formula	symmetry	case	theory	remark	result
SiI$_{2}$* → SiI* + I* on the Si-terminated CoSi$_{2}$(111) surface	-	-	rev-vdW-DF2	this method missed its lab check	activation barrier from the adsorbed reactant 0.16 eV; energy of the transition state relative to the gas-phase reactant -2.30 eV
H2O2 adsorbed on bare monoclinic HfO2(-111)	-	coverage 0.76 per nm², reacted: split into O2H (on Hf) and H (on O), 1 O-H bond opened	ωB97M-V//r2SCAN+rVV10	other products may be lower	reactive adsorption energy from the gas (negative if exothermic) -2.29 eV
a-InGaZnO$_{4}$ at a low density of 4.75 g/cm³	-	O atom (neighbours Ga at 1.86 Å (which has 4 O), Ga at 1.95 Å (4 O), In at 2.05 Å (5 O)), pristine structure from quench run 1	r²SCAN	not checked against measurements; a learned potential made the glass	initial-state O 1s binding-energy shift (relative to its element's mean in the defect-free film) 0.52 eV
bixbyite indium oxide	Ia$\bar{3}$, No. 206	Fe substitutional on In (FeIn), In site symmetry S$_{6}$, defect charge 0, unpaired e⁻: 5	HSE	-	distance from Fe to O (the 6 nearest O) 2.08 Å; stretching force constant between Fe and O (the 6 nearest O) 1.2 eV/Å²
gaseous C2H4	-	name: ethylene	ωB97M-V//ωB97X-D3(BJ)	-	vertical ionization energy 10.53 eV; adiabatic ionization energy 10.23 eV
4H-SiC	P63mc	B on C's site next to F on C's site, 4H polytype, charge +2, Cs symmetry, local vibrational mode: the 2nd highest of 2, in a phonon gap	r²SCAN	-	share of the mode's kinetic energy (on a Si 1.84 Å from the defect's B) 0.02; angle of the motion from the c axis (for the defect's B) 61 degrees
tantalum disilicide	P6$_{2}$22, No. 180	vacancy-mediated Ni diffusion, occupying the Si lattice site, associated with a missing Si atom	PBEsol on r2SCAN geometries	not checked against measurements; activation energies built on it missed their lab check	migration barrier (along [001]) 1.09 eV; upper bound on the migration barrier (in all three dimensions) 1.15 eV; top of the highest hop in which the guest moves (above the lowest guest-vacancy pair) 1.09 eV
bare copper(111)	-	tetrakis(dimethylamido)molybdenum adsorbed, surface cell area 0.88 nm², p = 10 Pa	transition-state theory on r2SCAN+rVV10	crowded by its periodic images	log10 of the equilibrium fractional coverage by the intact molecule, ignoring reactions (250 °C) -0.6
a-SiBCN containing 8 at.% H (Si$_{28}$B$_{24}$N$_{54}$C$_{8}$H$_{10}$ cell)	-	reaction B-N + H2O → B-OH + H-N of one molecule with one B-N bond, minimum from a search over such bonds	r2SCAN on r2SCAN+rVV10 geometries	barely checked against measurements; the glass is a bond-switching model; this glass's gap and easiest reactions may be those of defects; probably about 0.2 eV too low, to judge by coupled cluster on molecules; the attacked bond doesn't fully break	transition-state energy (relative to the free gas and the empty glass) -0.05 eV
the reaction SiI3OCH(CH2N(CH3)2)(CH3)* → SiI2OCH(CH2N(CH3)2)(CH3)* + I* on Si-terminated NiSi2(111)	-	-	optB88-vdW//rev-vdW-DF2	not checked against measurements	reaction energy (each species adsorbed separately) -1.19 eV
α-Al$_{2}$O$_{3}$(0001), hydroxylated, 15.3 bridging OH groups/nm²	-	reaction O-H* + SiMe3(NMe2) → O-SiMe3* + HNMe2 (first ligand exchange), cell cross-section 1.37 nm² parallel to the surface	HSE06-D3(BJ)//r2SCAN+rVV10	not checked against measurements; the by-product is still bonded	reaction energy (from the separated reactants to the adsorbed products, before desorption) 1.15 eV
gaseous RuFCl2	-	name: dichlorofluororuthenium	binary-encounter-Bethe (BEB) theory on Hartree-Fock orbitals with an ωB97M-V threshold	not checked against measurements; Hartree-Fock's electronic state may differ from DFT's	electron-impact ionization rate coefficient (Maxwellian electrons, kT = 2 eV) 1.3e-16 m³/s; electron-impact ionization rate coefficient (Maxwellian electrons, kT = 3 eV) 1.4e-15 m³/s; electron-impact ionization rate coefficient (Maxwellian electrons, kT = 5 eV) 1.1e-14 m³/s; electron-impact ionization rate coefficient (Maxwellian electrons, kT = 10 eV) 6.5e-14 m³/s
gas-phase dissociative electron attachment e⁻ + Ga(acac)3 → Ga(acac)2 + acac⁻	-	acac: acetylacetonato	B2GP-PLYP-D3(BJ)//ωB97X-D3(BJ)	not checked against measurements	thermochemical threshold energy at 0 K 1.63 eV
a (001) superlattice of rutile TiO2 and ZrO2	-	3 and 3 cation planes in turn, stress-free, space group Amm2, the ideal rutile cell's axes a ≤ b	DFT-LDA	the same calculation in r2SCAN+rVV10 missed its lab check; the cell is polar, so this may be a frozen ferroelectric's response; undoped rutile TiO2 comes out much too soft	soft-mode frequency along a 67 cm-1; soft-mode frequency along b 67 cm-1; soft-mode frequency along c 109 cm-1; soft-mode share of the ionic permittivity along a 0.49; soft-mode share of the ionic permittivity along b 0.49; soft-mode share of the ionic permittivity along c 0.19
tungsten	Im$\bar{3}$m, No. 229	isolated 1.79 nm thick (110) slab, thickness 8 ML, temperature 300 K, current direction [1$\bar{1}$$\bar{1}$]	r²SCAN	not checked against measurements	ballistic conductance per width 23.5 G₀/nm; ballistic conductance per cross-sectional area 1.01 ×10¹⁵ S/m²; ratio to the bulk's ballistic conductance per area 1.22; ratio to the bulk's conductivity (at the same constant relaxation time) 0.988
NiAl(110) with 4.3 Br per nm² on its terrace	-	etch step *AlBr + *Br → AlBr2(g) (the Al is an adatom, and takes Br from the terrace), simulation cell with a 0.92 nm² cross-section parallel to the surface	rev-vdW-DF2//r2SCAN+rVV10	not checked against measurements; the open-shell product is less sure	reaction energy (to the separated products) 2.87 eV; desorption energy of the gaseous product 3.13 eV; desorption energy of the gaseous product (from its lowest adsorbed form found) 3.19 eV
ring species CH$_{2}$CH$_{2}$CH$_{2}$CHCH adsorbed on TiSi(210) with Si as the outermost layer (b axis shortest, a axis longest)	-	-	detailed balance with unit sticking on r2SCAN+rVV10//rev-vdW-DF2	the same calculation in rev-vdW-DF2 missed its lab check on binding energies	log10 of the desorption rate constant in s⁻¹ (200 °C) 8.0; log10 of the desorption rate constant in s⁻¹ (300 °C) 9.5; log10 of the desorption rate constant in s⁻¹ (400 °C) 10.5
germanium	Fd$\bar{3}$m, No. 227	stretched along [100], otherwise unconstrained	r²SCAN	-	transverse strain (along [010], at 15% tensile strain) -2.5 %; transverse strain (along [010], at 17.5% tensile strain) -2.8 %; transverse strain (along [010], at 20% tensile strain) -3.2 %; transverse strain (along [010], at 22.5% tensile strain) -3.5 %; transverse strain (along [010], at 25% tensile strain) -3.9 %; transverse strain (along [010], at 27.5% tensile strain) -4.4 %
CrOCl$_{3}$⁻ + Cl dissociation channel of electron attachment to an isolated CrOCl$_{4}$ molecule	-	-	B2GP-PLYP-D3(BJ)//ωB97X-D3(BJ)	not checked against measurements	thermochemical threshold energy at 0 K -3.60 eV
(2×1)-reconstructed Si(100) carrying one Cl on every dimer atom	-	etch step (*Si)SiCl3 + *Si-Cl → *Si-*Si + SiCl4(g), where the two that stay were already bonded before the step (SiCl4 leaving, with a neighbour's Cl; once the site has reacted with 2 HCl), simulation cell with a 1.18 nm² cross-section parallel to the surface	r2SCAN+rVV10	not checked against measurements; includes the strain of a crowded layer	reaction energy (to the adsorbed products, before desorption) 0.76 eV
an extra Li atom in borophosphosilicate glass with three B and two P to 14 Si	-	charge +1, Fermi level at mid-gap, mean over cells' lowest sites	HSE06 on r2SCAN geometries	not checked against measurements; the glass is a bond-switching model	solution energy (against a free Li atom) -4.27 eV
coincidence interface of Ru(0001) with TiN(001)	-	16:11 surface unit cells, twist angle 4.3°, in-plane strain in TiN of 3.1% and -0.2%	r²SCAN	this method missed its lab check; an idealized interface	work of adhesion 2.11 J/m²
gas-phase dissociative ionization e⁻ + In(OEt) → In + OEt⁺ (rearranged) + 2 e⁻	-	-	ωB97M-V//ωB97X-D3(BJ)	not checked against measurements	thermochemical threshold energy at 0 K 9.61 eV
one Ir atom on free-standing monolayer 1T-PtSe2 with one Se vacancy in the upper face	-	at the transition state for passing through	r2SCAN+rVV10	-	height above the sheet's mid-plane -2.46 Å; Bader charge of Ir 0.06 e; shortest Ir-Se distance 2.37 Å; shortest Ir-Pt distance 2.84 Å; deformation energy of the sheet 1.39 eV
cubic calcium fluoride	-	P substitutional on F (PF)	r²SCAN	-	unpaired electrons (charge +6) 0.0; unpaired electrons (charge +4) 0.0; unpaired electrons (charge +2) 0.0; unpaired electrons (charge +1) 1; unpaired electrons (charge 0) 0.0; unpaired electrons (charge -1) 1
single Ta atom on freestanding 1H-phase MoS$_{2}$ monolayer with two S vacancies on opposite faces at nearest sites	-	-	HSE06+rVV10 on r2SCAN+rVV10 geometries	the same calculation in r2SCAN+rVV10 missed its lab check	binding energy (at its deepest site, against the free atom, positive if bound) 6.82 eV; energy relative to the free atom (at the transition state for passing through) -3.51 eV; energy relative to an adatom on the pristine sheet (at its deepest site) -3.90 eV; energy relative to an adatom on the pristine sheet (at the transition state for passing through) -0.59 eV
reaction Mo((CH3)3CN)2(C2H5)Cl* + H* → Mo((CH3)3CN)2Cl* + C2H6* on Mo(110)	-	-	rev-vdW-DF2	this method missed its lab check; a bond is so stretched that an adsorbate may be little more than its pieces; the barrier may be far too high, as the path may not begin at the reactant's lowest pose	activation barrier from the separately adsorbed reactants 1.08 eV
gas-phase reaction WOF4(SMe2) → WOF4 + Me2S	-	-	PBE0-D3(BJ)	-	W-S distance to the leaving ligand in the reactant 2.841 Å; total Wiberg-Mayer bond order to the leaving ligand 0.23; relaxed force constant of the bond that breaks 53 N/m; Bader charge on the leaving ligand in the reactant 0.14 e; electronic dissociation energy to unrelaxed fragments 97 kJ/mol
α-quartz silica	-	Pt substitutional on Si (PtSi), minimum-energy configuration at every charge state	HSE	the supercell may bias an open shell's anisotropy; not checked against measurements	change in formation energy at a hydrostatic volume change of -1.5% (charge 0) 78 meV; change in formation energy at a hydrostatic volume change of +1.5% (charge 0) -67 meV; change in formation energy at -2% biaxial strain in the (001) plane (charge 0) 129 meV; change in formation energy at +2% biaxial strain in the (001) plane (charge 0) -64 meV; change in formation energy at -1% strain under uniaxial stress along [100] in the most favourable orientation (charge 0) -6 meV; change in formation energy at +1% strain under uniaxial stress along [100] in the most favourable orientation (charge 0) -49 meV
appearance of Br⁺ from gaseous MgBr$_{2}$ under electron impact (co-products: MgBr + 2 e⁻)	-	-	CCSD(T)//ωB97X-D3(BJ)	not checked against measurements	thermochemical threshold energy at 0 K 15.77 eV
wurtzite ZnO	P63mc	Mn on Zn's site, with the pure elements as reservoirs	rev-vdW-DF2 with HSE06 band edges	not checked against measurements	formation energy with Fermi level in mid gap -0.30 eV; most stable charge with Fermi level in mid gap 1 e
the gas-phase ion-pair formation e⁻ + WOF4 → WF4⁺ + O⁻ + e⁻	-	-	CCSD(T)//ωB97X-D3(BJ)	not checked against measurements	thermochemical threshold energy at 0 K 14.83 eV